Computed values

Within DFT (r2SCAN), the recoil ejection of N from the surface of initially adsorbate-free Mo(110) slab with N added at an areal density of 7.2 nm⁻² (kick along the outward normal to the N atom, which has 3 N-Mo bonds to the surface and is outermost, 0.84 nm² cell at 0 K) (remark: this method missed its lab check on differences between elements' cohesive energies) is found to have a vertical dissociation energy for removing a neutral nitrogen atom at fixed geometry of 6.38 eV.